Within r²SCAN, rhombohedral Ni₄Ti₃ in R3̄ is found to have a Fermi-level DOS projected onto Ti 3d orbitals (per eV per Ti atom) of 0.76 and a Fermi-level DOS projected onto Ni 3d orbitals (per eV per Ni atom) of 0.36.
orthorhombic MnTaTi in Imma was studied in r²SCAN, where its Fermi-level DOS projected onto Ti 3d orbitals (per eV per Ti atom) equals 0.50, its Fermi-level DOS projected onto Ta 5d orbitals (per eV per Ta atom) equals 0.45 and its Fermi-level DOS projected onto Mn 3d orbitals (per eV per Mn atom) equals 0.44.
Within r²SCAN, PdSn in P63/mmc is found to have a Fermi-level DOS projected onto Pd 4d orbitals (per eV per Pd atom) of 0.28, a Fermi-level DOS projected onto Sn 5s orbitals (per eV per Sn atom) of 0.067 and a Fermi-level DOS projected onto Sn 5p orbitals (per eV per Sn atom) of 0.50.
Within r²SCAN, trigonal Ga₂AgPd₂Sc in P3̄m1 is found to have a Fermi-level DOS projected onto Sc 3d orbitals (per eV per Sc atom) of 0.78, a Fermi-level DOS projected onto Pd 4d orbitals (per eV per Pd atom) of 0.23, a Fermi-level DOS projected onto Ag 4d orbitals (per eV per Ag atom) of 0.086, a Fermi-level DOS projected onto Ga 4s orbitals (per eV per Ga atom) of 0.072 and a Fermi-level DOS projected onto Ga 4p orbitals (per eV per Ga atom) of 0.40.
Within r2SCAN+rVV10, CaSc5Bi6 in C2/m is found to have a Fermi-level DOS projected onto Ca 3d orbitals (per eV per Ca atom) of 0.11, a Fermi-level DOS projected onto Sc 3d orbitals (per eV per Sc atom) of 0.16, a Fermi-level DOS projected onto Bi 6s orbitals (per eV per Bi atom) of 0.002 and a Fermi-level DOS projected onto Bi 6p orbitals (per eV per Bi atom) of 0.22.
Within r²SCAN, orthorhombic Ru₃MoP₂ in Pmc2₁ is found to have a Fermi-level DOS projected onto Mo 4d orbitals (per eV per Mo atom) of 0.35, a Fermi-level DOS projected onto Ru 4d orbitals (per eV per Ru atom) of 0.49 and a Fermi-level DOS projected onto P 3p orbitals (per eV per P atom) of 0.054.
Within r²SCAN, V6Mo5Ru in Immm is found to have a Fermi-level DOS projected onto V 3d orbitals (per eV per V atom) of 0.48, a Fermi-level DOS projected onto Mo 4d orbitals (per eV per Mo atom) of 0.41 and a Fermi-level DOS projected onto Ru 4d orbitals (per eV per Ru atom) of 0.38.
Within r2SCAN+rVV10, monoclinic BiY₆Sb₃Te₂ in C2/m is found to have a Fermi-level DOS projected onto Te 5p orbitals (per eV per Te atom) of 0.069.
rhombohedral Zn₁₅Co₂Sc₂ in R3̄m was studied in r²SCAN, where its Fermi-level DOS projected onto Sc 3d orbitals (per eV per Sc atom) equals 0.86, its Fermi-level DOS projected onto Co 3d orbitals (per eV per Co atom) equals 0.73 and its Fermi-level DOS projected onto Zn 3d orbitals (per eV per Zn atom) equals 0.007.
tetragonal Zn₂CuTi in P4/mmm was studied in r²SCAN, where its Fermi-level DOS projected onto Ti 3d orbitals (per eV per Ti atom) equals 0.86, its Fermi-level DOS projected onto Cu 3d orbitals (per eV per Cu atom) equals 0.076 and its Fermi-level DOS projected onto Zn 3d orbitals (per eV per Zn atom) equals 0.012.
Within r²SCAN, cubic In₁₂PtY₄ in Im3̄m is found to have a Fermi-level DOS projected onto Y 4d orbitals (per eV per Y atom) of 0.32, a Fermi-level DOS projected onto Pt 5d orbitals (per eV per Pt atom) of 0.090, a Fermi-level DOS projected onto In 5s orbitals (per eV per In atom) of 0.058 and a Fermi-level DOS projected onto In 5p orbitals (per eV per In atom) of 0.12.
monoclinic ordered Zr₀.₅Ti₁.₅Rh₃ in P2₁/m was studied in r²SCAN, where its Fermi-level DOS projected onto Zr 4d orbitals (per eV per Zr atom) equals 0.37, its Fermi-level DOS projected onto Ti 3d orbitals (per eV per Ti atom) equals 0.53 and its Fermi-level DOS projected onto Rh 4d orbitals (per eV per Rh atom) equals 0.44.
cubic Cr₃Mo₃C in Fd3̄m was studied in r²SCAN, where its Fermi-level DOS projected onto Mo 4d orbitals (per eV per Mo atom) equals 0.85, its Fermi-level DOS projected onto Cr 3d orbitals (per eV per Cr atom) equals 0.89 and its Fermi-level DOS projected onto C 2p orbitals (per eV per C atom) equals 0.096.
Ba4ZnAl3 in Pmm2 was studied in r²SCAN, where its Fermi-level DOS projected onto Ba 5d orbitals (per eV per Ba atom) equals 0.84, its Fermi-level DOS projected onto Zn 3d orbitals (per eV per Zn atom) equals 0.010 and its Fermi-level DOS projected onto Al 3p orbitals (per eV per Al atom) equals 0.65.
orthorhombic Au₅AgLa₆ in Immm was studied in r²SCAN, where its Fermi-level DOS projected onto La 5d orbitals (per eV per La atom) equals 1.02, its Fermi-level DOS projected onto La 4f orbitals (per eV per La atom) equals 0.13, its Fermi-level DOS projected onto Ag 4d orbitals (per eV per Ag atom) equals 0.067 and its Fermi-level DOS projected onto Au 5d orbitals (per eV per Au atom) equals 0.091.
CeScGe in I4/mmm was studied in r²SCAN, where its Fermi-level DOS projected onto Ce 5d orbitals (per eV per Ce atom) equals 0.50, its Fermi-level DOS projected onto Ce 4f orbitals (per eV per Ce atom) equals 0.44, its Fermi-level DOS projected onto Sc 3d orbitals (per eV per Sc atom) equals 1.20, its Fermi-level DOS projected onto Ge 4s orbitals (per eV per Ge atom) equals 0.008 and its Fermi-level DOS projected onto Ge 4p orbitals (per eV per Ge atom) equals 0.11.
Within r²SCAN, cattierite (cobalt disulfide) is found to have a Fermi-level DOS projected onto Co 3d orbitals (per eV per Co atom) of 0.48 and a Fermi-level DOS projected onto S 3p orbitals (per eV per S atom) of 0.22.
Within r²SCAN, hexagonal V₃BiAg₂S₆ in P6̄2m is found to have a Fermi-level DOS projected onto Ag 4d orbitals (per eV per Ag atom) of 0.14, a Fermi-level DOS projected onto Bi 6s orbitals (per eV per Bi atom) of 0.010, a Fermi-level DOS projected onto Bi 6p orbitals (per eV per Bi atom) of 0.91, a Fermi-level DOS projected onto V 3d orbitals (per eV per V atom) of 0.84 and a Fermi-level DOS projected onto S 3p orbitals (per eV per S atom) of 0.12.
tetragonal Mg₂BaSi in P4/nmm was studied in r²SCAN, where its Fermi-level DOS projected onto Ba 5d orbitals (per eV per Ba atom) equals 0.39 and its Fermi-level DOS projected onto Si 3p orbitals (per eV per Si atom) equals 0.11.
MgZrRh2 in P4/mmm was studied in r²SCAN, where its Fermi-level DOS projected onto Zr 4d orbitals (per eV per Zr atom) equals 0.20 and its Fermi-level DOS projected onto Rh 4d orbitals (per eV per Rh atom) equals 0.10.
Within r²SCAN, tetragonal HgPt in P4/mmm is found to have a Fermi-level DOS projected onto Pt 5d orbitals (per eV per Pt atom) of 0.20 and a Fermi-level DOS projected onto Hg 5d orbitals (per eV per Hg atom) of 0.021.
Within r²SCAN, orthorhombic Sc₄CS₂ in Cmmm is found to have a Fermi-level DOS projected onto Sc 3d orbitals (per eV per Sc atom) of 0.67, a Fermi-level DOS projected onto C 2p orbitals (per eV per C atom) of 0.053 and a Fermi-level DOS projected onto S 3p orbitals (per eV per S atom) of 0.043.
Within r²SCAN, tetragonal Pd₃NiCa₂As₄ in P4̄m2 is found to have a Fermi-level DOS projected onto Ca 3d orbitals (per eV per Ca atom) of 0.27, a Fermi-level DOS projected onto Ni 3d orbitals (per eV per Ni atom) of 0.95, a Fermi-level DOS projected onto Pd 4d orbitals (per eV per Pd atom) of 0.28, a Fermi-level DOS projected onto As 4s orbitals (per eV per As atom) of 0.046 and a Fermi-level DOS projected onto As 4p orbitals (per eV per As atom) of 0.42.
Within r²SCAN, orthorhombic NiSc₃Si₃ in Pnma is found to have a Fermi-level DOS projected onto Sc 3d orbitals (per eV per Sc atom) of 0.74, a Fermi-level DOS projected onto Ni 3d orbitals (per eV per Ni atom) of 0.45 and a Fermi-level DOS projected onto Si 3p orbitals (per eV per Si atom) of 0.18.
Within r²SCAN, orthorhombic Ni₄Sr₃Si₄ in Immm is found to have a Fermi-level DOS projected onto Sr 4d orbitals (per eV per Sr atom) of 0.35, a Fermi-level DOS projected onto Ni 3d orbitals (per eV per Ni atom) of 0.56 and a Fermi-level DOS projected onto Si 3p orbitals (per eV per Si atom) of 0.51.
Within r²SCAN, YPd2Zn2 in P21/m is found to have a Fermi-level DOS projected onto Y 4d orbitals (per eV per Y atom) of 0.89, a Fermi-level DOS projected onto Pd 4d orbitals (per eV per Pd atom) of 0.18 and a Fermi-level DOS projected onto Zn 3d orbitals (per eV per Zn atom) of 0.007.
Zr11Co4Cu9 in Cmmm was studied in r²SCAN, where its Fermi-level DOS projected onto Zr 4d orbitals (per eV per Zr atom) equals 1.00, its Fermi-level DOS projected onto Co 3d orbitals (per eV per Co atom) equals 0.65 and its Fermi-level DOS projected onto Cu 3d orbitals (per eV per Cu atom) equals 0.13.
tetragonal AlIn₂Se₄ in I4̄2m was studied in r2SCAN+rVV10, where its Fermi-level DOS projected onto In 5s orbitals (per eV per In atom) equals 0.46, its Fermi-level DOS projected onto In 5p orbitals (per eV per In atom) equals 0.17, its Fermi-level DOS projected onto Al 3p orbitals (per eV per Al atom) equals 0.048 and its Fermi-level DOS projected onto Se 4p orbitals (per eV per Se atom) equals 0.21.
Within r²SCAN, tetragonal ordered YIn₀.₂₅Al₀.₇₅ in P4/mmm is found to have a Fermi-level DOS projected onto Y 4d orbitals (per eV per Y atom) of 0.44, a Fermi-level DOS projected onto In 5s orbitals (per eV per In atom) of 0.046, a Fermi-level DOS projected onto In 5p orbitals (per eV per In atom) of 0.16 and a Fermi-level DOS projected onto Al 3p orbitals (per eV per Al atom) of 0.12.
Within r²SCAN, orthorhombic NpCeN₃ in Pnma is found to have a Fermi-level DOS projected onto Ce 5d orbitals (per eV per Ce atom) of 0.048, a Fermi-level DOS projected onto Ce 4f orbitals (per eV per Ce atom) of 1.63, a Fermi-level DOS projected onto Np 6d orbitals (per eV per Np atom) of 0.036, a Fermi-level DOS projected onto Np 5f orbitals (per eV per Np atom) of 0.51 and a Fermi-level DOS projected onto N 2p orbitals (per eV per N atom) of 0.016.
Within r²SCAN, rhombohedral NiBaSi₂ in R3̄m is found to have a Fermi-level DOS projected onto Ba 5d orbitals (per eV per Ba atom) of 0.59, a Fermi-level DOS projected onto Ni 3d orbitals (per eV per Ni atom) of 0.28 and a Fermi-level DOS projected onto Si 3p orbitals (per eV per Si atom) of 0.30.
monoclinic Ni₂LuB₂ in C2/c was studied in r²SCAN, where its Fermi-level DOS projected onto Lu 5d orbitals (per eV per Lu atom) equals 0.50, its Fermi-level DOS projected onto Lu 4f orbitals (per eV per Lu atom) equals 0.004, its Fermi-level DOS projected onto Ni 3d orbitals (per eV per Ni atom) equals 0.48 and its Fermi-level DOS projected onto B 2p orbitals (per eV per B atom) equals 0.30.